rVV10 predicts that monoclinic HfZrTaTe6 in Cm, no. 8 has a lowest q = 0 optical phonon frequency ν_opt (minus sign if imaginary) of 46.52 cm-1.